Relaxed structures from a DFT study of a Si vacancy near the interface of SiO2 on 4H-SiC(1-100)

They can include metastable forms and reference structures, such as a clean host or a free molecule. Learned potentials proposed many of the starting structures, and made any amorphous part.

A periodic cell (C160H8O138Si223, charge -1, net moment 1 μB), relaxed in HSE06:
529
Lattice="12.3112 10.0772 0 -12.3112 10.0772 0 -0.1149 0.7693 25.09" pbc="T T T"
Si -4.677 5.161 0.188
Si 4.532 5.275 0.18
C -4.539 7.068 0.205
C 7.772 7.071 0.212
C -7.69 7.193 0.157
C 4.621 7.19 0.16
H -9.258 10.036 0.187
H 3.053 10.024 0.185
Si -4.682 15.242 0.194
Si 4.539 15.355 0.173
C 1.503 17.264 0.248
Si 1.488 5.295 0.335
C 1.503 7.184 0.257
Si 1.491 15.373 0.323
Si -1.552 5.144 0.368
C -1.562 7.035 0.372
Si -1.556 15.224 0.363
C -1.562 17.116 0.372
Si 3.037 2.787 1.136
C -3.15 4.54 1.139
Si -9.238 7.765 1.133
Si -6.133 7.77 1.062
Si 3.073 7.76 1.143
Si 6.177 7.767 1.069
Si 6.11 12.767 1.149
Si 3.04 12.862 1.123
C -3.152 14.619 1.139
C -6.23 14.654 1.062
C 6.086 14.652 1.055
Si -3.114 2.696 1.243
Si -0.005 2.651 1.179
C -0.001 4.537 1.192
C 3.045 4.679 1.199
Si -3.088 7.755 1.208
Si -0.022 7.76 1.191
Si 9.223 7.756 1.212
C -9.253 9.634 1.209
C -0.067 9.638 1.207
C 3.058 9.628 1.209
C -6.132 9.654 1.175
C -3.11 9.652 1.196
C 6.182 9.652 1.176
C 9.205 9.652 1.197
Si -0.006 12.726 1.168
Si -6.206 12.769 1.155
Si -3.118 12.774 1.241
C -0.001 14.614 1.18
C 3.05 14.756 1.183
Si -0.021 17.839 1.188
C -0.063 19.718 1.209
C 1.541 2.09 2.047
Si -7.705 10.283 2.037
Si 1.512 10.27 2.049
Si 4.606 10.279 2.033
C -7.751 12.182 2.019
C 1.543 12.163 2.029
C 4.563 12.179 2.008
C -1.556 2.081 2.088
Si -10.797 10.275 2.054
Si -4.636 10.268 2.105
Si -1.579 10.263 2.108
Si 7.678 10.265 2.105
Si 10.736 10.264 2.11
C -4.67 12.165 2.082
C -1.559 12.158 2.079
C 7.646 12.162 2.08
Si -6.185 5.218 2.876
Si -3.12 5.213 2.924
Si 6.12 5.218 2.888
C -6.147 7.118 2.857
C -0.017 7.102 2.949
C 3.069 7.139 2.931
C 6.162 7.117 2.869
Si -3.123 15.29 2.925
Si 3.066 15.331 2.944
C -0.012 17.181 2.946
C 3.075 17.219 2.916
Si -0.018 5.202 2.962
Si 3.059 5.252 2.964
C -3.093 7.108 2.955
Si -0.015 15.279 2.95
C -3.093 17.186 2.96
Si -1.558 2.705 3.848
Si 1.527 2.71 3.832
C -4.654 4.595 3.806
C -1.574 4.592 3.824
C 4.598 4.604 3.821
Si -4.635 7.739 3.818
Si -1.555 7.733 3.844
Si 1.523 7.747 3.829
Si 7.677 7.736 3.829
Si -7.689 7.757 3.786
Si 4.618 7.753 3.8
C -10.795 9.639 3.829
C -7.7 9.646 3.815
C 1.512 9.635 3.824
C 4.609 9.642 3.811
Si -7.728 12.791 3.814
Si -4.651 12.787 3.843
Si -1.56 12.782 3.839
Si 1.529 12.784 3.81
Si 4.586 12.789 3.799
Si 7.665 12.784 3.839
C -4.658 14.676 3.812
C -1.572 14.67 3.816
C 1.534 14.675 3.826
C 4.604 14.68 3.803
Si -1.551 17.81 3.842
Si 1.535 17.829 3.816
C 1.523 4.598 3.853
C -4.633 9.627 3.858
C -1.567 9.622 3.861
C 7.681 9.624 3.858
C 10.749 9.622 3.863
Si -0.017 0.19 4.727
C -0.018 2.085 4.721
Si -9.247 10.267 4.708
Si -6.174 10.272 4.723
Si -3.099 10.264 4.745
Si -0.02 10.261 4.723
Si 3.059 10.263 4.7
Si 6.135 10.265 4.717
Si 9.216 10.259 4.744
C -9.254 12.162 4.715
C -6.188 12.165 4.708
C -3.102 12.162 4.723
C -0.014 12.158 4.697
C 3.059 12.16 4.693
C 6.125 12.16 4.694
C 9.212 12.156 4.727
Si -4.638 5.229 5.589
Si -1.567 5.226 5.604
Si 1.516 5.226 5.628
Si 4.603 5.232 5.604
C -7.69 7.13 5.57
C -4.631 7.121 5.591
C -1.56 7.117 5.612
C 1.517 7.121 5.608
C 4.614 7.128 5.588
C 7.684 7.121 5.61
Si -4.643 15.306 5.601
Si -1.561 15.303 5.594
Si 1.535 15.306 5.592
Si 4.611 15.309 5.579
C -1.548 17.196 5.612
C 1.545 17.202 5.588
Si -0.026 2.704 6.498
C -3.097 4.594 6.486
C -0.038 4.593 6.502
C 3.062 4.599 6.507
Si -3.097 7.75 6.496
Si -0.026 7.742 6.504
Si 3.063 7.743 6.484
Si 6.15 7.748 6.502
Si -9.225 7.75 6.475
Si -6.159 7.755 6.479
C -9.245 9.638 6.485
C -6.165 9.644 6.492
C -3.093 9.64 6.511
C -0.023 9.631 6.494
C 3.054 9.633 6.473
C 6.14 9.636 6.483
C 9.223 9.629 6.51
Si -9.253 12.788 6.491
Si -6.174 12.796 6.483
Si -3.095 12.791 6.499
Si -0.017 12.784 6.465
Si 3.059 12.786 6.463
Si 6.137 12.785 6.463
Si 9.218 12.78 6.503
C -6.178 14.682 6.489
C -3.096 14.681 6.484
C -0.008 14.673 6.452
C 3.076 14.679 6.48
C 6.137 14.674 6.466
Si -3.086 17.821 6.506
Si 0.005 17.826 6.466
C -0.015 19.712 6.497
C 1.512 12.158 7.338
C 4.6 12.162 7.322
C -1.554 2.075 7.412
C 1.508 2.082 7.369
Si -10.788 10.268 7.376
Si -7.704 10.275 7.37
Si -4.629 10.286 7.392
Si -1.551 10.272 7.396
Si 1.515 10.263 7.368
Si 4.594 10.265 7.352
Si 7.677 10.265 7.377
Si 10.757 10.254 7.401
C -7.708 12.168 7.353
C -4.637 12.183 7.378
C -1.542 12.169 7.371
C 7.673 12.158 7.358
C -6.146 7.124 8.245
Si 0.003 15.301 8.217
Si 6.143 15.306 8.237
C 0.026 17.197 8.229
Si -3.099 5.228 8.267
Si -0.053 5.22 8.287
Si 3.062 5.227 8.297
C -3.099 7.124 8.267
C -0.044 7.116 8.283
C 3.055 7.121 8.26
C 6.167 7.129 8.277
Si -6.164 15.317 8.276
Si -3.092 15.306 8.275
Si 3.088 15.306 8.265
C -3.066 17.201 8.303
C 3.1 17.204 8.259
Si 1.496 2.697 9.143
C -4.641 4.589 9.104
Si 1.505 7.742 9.147
Si 4.612 7.74 9.135
Si -7.658 7.752 9.145
C -7.691 9.638 9.137
C 1.503 9.63 9.143
C 4.592 9.624 9.107
C 7.672 9.639 9.134
Si -7.696 12.805 9.116
Si 1.505 12.776 9.104
Si 4.606 12.789 9.077
Si 7.674 12.769 9.137
C -1.51 14.704 9.115
C 1.525 14.669 9.11
Si -1.502 17.808 9.084
Si 1.557 17.828 9.126
Si -1.565 2.69 9.208
C -1.59 4.589 9.211
C 1.484 4.585 9.15
C 4.615 4.611 9.186
Si -4.625 7.768 9.161
Si -1.584 7.755 9.181
Si 7.699 7.768 9.218
C -10.791 9.633 9.152
C -1.552 9.644 9.173
C 10.764 9.593 9.188
C -4.622 9.656 9.16
Si -4.623 12.841 9.162
Si -1.541 12.801 9.153
C -4.636 14.735 9.16
C 4.629 14.681 9.163
C -9.248 12.136 9.934
C 3.063 12.13 9.897
Si -9.234 10.244 10.014
Si 3.06 10.231 9.999
Si -6.161 10.318 10.022
Si 6.12 10.273 9.992
C 9.197 12.099 10.045
C -6.177 12.201 10.014
C -3.081 12.188 10.005
C 6.112 12.154 9.958
C -0.01 2.077 10.115
Si 9.189 10.19 10.085
Si -3.082 10.318 10.053
Si -0.018 10.273 10.072
C 0.002 12.175 10.069
Si -0.019 20.333 10.072
O -1.266 17.112 10.693
Si -4.658 5.233 10.853
Si 1.459 5.228 10.918
C -7.613 7.135 10.93
C -4.625 7.148 10.943
C 1.481 7.124 10.92
C 4.606 7.132 10.896
Si -1.555 15.244 10.918
Si 1.521 15.302 10.874
C 1.56 17.196 10.906
Si -1.616 5.244 11.014
Si 4.657 5.252 11.003
C -1.623 7.151 10.982
C 7.726 7.279 11.042
Si 4.673 15.307 10.98
Si -4.545 15.407 10.989
Si -9.277 12.789 11.639
Si 3.041 12.784 11.593
C 3.011 4.598 11.741
C 6.083 9.711 11.74
Si 6.067 12.732 11.726
C -3.031 14.739 11.693
C 3.052 14.676 11.722
Si 0.006 17.798 11.715
C -3.199 4.53 11.791
Si 3.071 7.705 11.757
Si -0.058 7.768 11.797
Si 6.087 7.842 11.806
Si -6.112 7.86 11.84
C 9.11 9.482 11.85
C -9.225 9.581 11.791
C 3.052 9.579 11.777
C -3.088 9.741 11.843
C -6.144 9.751 11.79
Si 9.184 12.708 11.815
Si -6.206 12.867 11.784
Si -3.042 12.929 11.763
C -0.01 14.718 11.836
Si 3.145 17.79 11.763
C -0.057 19.63 11.838
Si -0.042 2.704 11.943
C -0.084 4.617 11.92
Si -3.14 7.859 11.872
C -0.025 9.635 11.875
Si -0.002 12.824 11.874
C 6.215 14.616 11.856
C -6.083 14.73 11.908
C 8.516 8.071 12.132
Si 4.565 10.29 12.646
C 1.611 12.141 12.622
C -7.79 12.223 12.632
C 4.495 12.186 12.592
C -1.61 1.963 12.698
C 1.601 2.015 12.666
Si -10.764 10.181 12.668
Si 1.563 10.232 12.677
Si 7.594 10.244 12.727
Si -7.711 10.332 12.662
Si -4.622 10.462 12.707
C 7.582 12.149 12.675
C -1.553 12.201 12.682
C -4.619 12.37 12.653
Si 10.674 10.135 12.767
Si -1.544 10.336 12.779
O -3.617 4.937 13.138
O -0.309 17.116 13.145
O 3.179 6.938 13.21
O 3.297 17.019 13.213
O -0.151 7.097 13.29
Si 2.89 5.352 13.437
O 6.096 7.51 13.403
Si 2.956 15.437 13.419
O -5.92 7.561 13.467
O -3.34 7.603 13.502
Si 7.156 14.515 13.517
Si -0.005 15.549 13.526
Si -0.006 5.502 13.593
H -1.684 2.302 13.741
H -1.608 12.607 13.7
Si -5.212 14.832 13.662
O -4.608 13.253 13.8
O 2.082 12.646 13.905
O 7.307 12.911 13.892
O -4.274 16.125 13.903
O 2.096 2.419 13.976
Si 7.662 7.74 14.018
H -7.697 9.856 14.062
H 4.605 9.852 14.052
Si 3.722 12.878 14.112
O 1.497 15.424 14.097
O 1.463 5.255 14.174
O 7.614 9.505 14.154
O -10.632 9.634 14.185
O 1.742 9.737 14.213
O -4.674 9.789 14.199
Si -8.591 12.871 14.174
Si -4.643 8.159 14.327
O 10.781 9.685 14.336
O 3.934 14.506 14.329
O 3.795 4.411 14.367
O -1.471 9.871 14.358
O -5.683 5.128 14.844
O -1.006 5.072 14.784
O -0.945 15.129 14.765
O -6.199 14.782 14.93
O -8.066 12.24 15.545
O 4.132 12.176 15.481
Si 1.788 9.002 15.65
Si 1.722 19.038 15.648
O 7.737 7.728 15.737
O 2.835 7.755 15.736
O 2.76 17.79 15.746
O -4.65 7.857 15.916
O 0.257 8.527 15.929
Si -1.102 9.422 15.874
Si -1.162 19.428 15.883
O 0.209 18.551 15.955
Si -1.041 4.659 16.345
Si -0.967 14.741 16.338
O -1.354 3.075 16.434
O -7.266 6.409 16.435
O -1.266 13.153 16.435
Si 6.08 15.243 16.358
Si -6.301 15.138 16.47
O 5.113 6.414 16.61
O -2.336 8.688 16.591
O -2.349 18.702 16.647
O -10.075 10.077 16.716
O 11.488 10.682 16.72
Si -8.356 7.51 16.831
O 2.292 10.092 16.752
O -0.762 10.681 16.809
Si 3.999 7.533 16.862
Si 4.186 12.917 16.915
O 5.483 13.852 16.922
Si -8.174 12.926 17.009
O -4.812 15.177 17.029
O 2.859 3.833 17.086
O 0.37 4.91 17.132
O -2.249 5.43 17.064
Si 8.435 8.281 17.083
O -7.741 9.014 17.103
O 4.63 9.029 17.138
O 2.969 13.953 17.141
O 0.468 14.998 17.087
O -2.145 15.502 17.111
Si -3.788 8.367 17.225
O -4.946 5.313 17.273
O -6.94 13.896 17.309
Si -0.675 2.003 17.437
Si -0.595 12.106 17.464
O 0.861 2.408 17.719
Si -8.796 10.124 17.718
Si 3.589 10.152 17.733
O 0.948 12.508 17.722
Si 1.451 3.912 17.836
Si 1.527 14.016 17.84
O 7.756 9.58 17.884
O 4.181 11.651 17.927
Si -3.55 15.56 17.913
Si -3.556 5.539 18.002
O -4.525 9.646 17.954
O -8.243 11.62 17.969
O 3.188 7.143 18.218
O 3.242 17.144 18.222
O -3.772 17.151 18.222
O -3.632 7.152 18.325
O -1.341 2.096 18.901
O -1.267 12.215 18.921
O -3.479 4.358 19.13
O -3.509 14.432 19.106
O -9.21 9.552 19.177
O 3.174 9.62 19.211
O 1.741 4.328 19.371
Si 7.984 10.157 19.411
O 1.758 14.44 19.38
Si -4.314 10.205 19.494
Si -9.013 7.986 19.555
Si 3.298 8.035 19.561
O 9.548 9.749 19.606
O -2.745 9.792 19.642
O 7.859 11.834 19.719
O -4.453 11.858 19.784
O -7.53 7.779 20.152
O 4.77 7.755 20.155
Si -3.792 13.337 20.288
Si 8.505 13.301 20.277
O -0.638 8.174 20.385
O -5.325 9.305 20.449
O 6.971 9.296 20.405
O -0.642 18.231 20.372
Si -1.083 2.149 20.5
O 2.052 7.635 20.481
Si -1.053 12.252 20.522
O 2.058 17.645 20.473
Si -1.682 19.442 20.734
Si -1.665 9.388 20.765
Si 1.157 4.336 20.875
Si 1.176 14.424 20.885
O 0.133 3.088 20.992
Si 6.08 8.066 21.042
O 11.488 10.715 21.025
O 0.177 13.164 21.025
O -2.46 2.778 21.063
O 0.37 5.748 21.077
Si 0.592 7.355 21.092
Si -6.226 8.065 21.057
O -0.814 10.739 21.06
O -2.432 12.897 21.057
O 0.356 15.813 21.1
Si 0.586 17.418 21.088
O -5.409 6.67 21.242
O 6.904 6.679 21.249
O 7.749 14.249 21.412
O -4.547 14.267 21.427
O 2.417 14.229 21.948
O 2.382 4.133 21.957
O -2.656 8.979 21.965
O 9.652 8.98 21.955
Si -4.533 5.634 22.151
Si -4.533 15.729 22.16
O -3.098 6.424 22.341
O -3.096 16.51 22.356
O -6.83 8.357 22.521
O 5.482 8.373 22.509
O 0.624 7.897 22.601
O 0.626 17.99 22.587
Si -2.954 7.881 23.075
O -9.37 8.982 23.133
O 2.94 8.979 23.14
Si -2.955 17.971 23.077
Si 2.724 4.506 23.499
Si 2.742 14.591 23.493
Si -7.831 8.937 23.621
Si 4.483 8.936 23.62
O -4.996 5.461 23.713
Si 1.413 8.794 23.665
O -11.538 10.311 23.704
O 0.768 10.302 23.704
O -5.005 15.549 23.719
Si 1.412 18.878 23.657
O 4.077 5.415 23.762
O -7.333 10.497 23.755
O 4.977 10.497 23.761
O 4.095 15.499 23.754
O 1.451 5.424 23.928
O -4.32 8.232 23.921
O 7.99 8.241 23.928
O -1.814 10.946 23.916
O 10.503 10.95 23.916
O -4.657 10.978 23.883
O 7.659 10.978 23.883
O 1.464 15.506 23.916
H -1.615 5.497 24.047
H -1.622 15.579 24.042
O -1.68 8.101 24.056
O -1.68 18.192 24.058
Si -0.321 1.042 24.585
O 2.853 3.267 24.58
Si -0.325 11.114 24.583
Si -6.131 11.196 24.575
Si 6.185 11.193 24.575
Si -3.236 11.284 24.624
Si 9.08 11.285 24.624
O 2.865 13.346 24.567
O -0.085 2.658 24.79
O -0.089 12.731 24.78
O -6.346 12.802 24.768
O 5.973 12.8 24.763
O -3.226 12.904 24.832
O 9.093 12.904 24.834
